## SnMnSe4 in C2/m
r2SCAN+rVV10 results
density of states within about 0.4 eV of the Fermi level: 0.231 states/eV per atom
spin polarisation near the Fermi level: 34.16 %
largest spin moment on one atom: 3.447 μB

## Ba3MgY3Se8 in R-3m, neutral Y vacancy, 30-atom cell
v2-sregTM results
density of states within about 0.4 eV of the Fermi level: 0.312 states/eV per atom

## Ga2La6NO in Fm-3m, neutral vacancy on the La sublattice (VLa), calculated in a cell of 30 atoms
HSE results
density of states within about 0.4 eV of the Fermi level: 0.452 states/eV per atom

## Ge3Si3C4 in Imm2, In atom occupying a Ge lattice site (InGe) (site 1 of 3), 1-in-15 replacement
r2SCAN+rVV10+SOC results
density of states within about 0.4 eV of the Fermi level: 0.111 states/eV per atom

## Al8HfSc3 in P3m1, neutral C at an interstitial site (C_i), calculated in a cell of 36 atoms
LDA results
density of states within about 0.4 eV of the Fermi level: 0.497 states/eV per atom

## Ca5Bi3O12 in P-62m, neutral Ca vacancy (9-fold site), 40-atom cell
OFR2 results
density of states within about 0.4 eV of the Fermi level: 0.021 states/eV per atom

## Fe3Cr5Mn3Si5 in R3m
OFR2 results
remark: doubtful: the run may have ended in a false, metastable or unconverged electronic or spin state
density of states within about 0.4 eV of the Fermi level: 0.872 states/eV per atom
spin polarisation near the Fermi level: -19.72 %
largest spin moment on one atom: 1.752 μB

## rock-salt TiN in Fm-3m, Sc substituting for Ti, 3.7% Sc
r²SCAN results
density of states within about 0.4 eV of the Fermi level: 0.397 states/eV per atom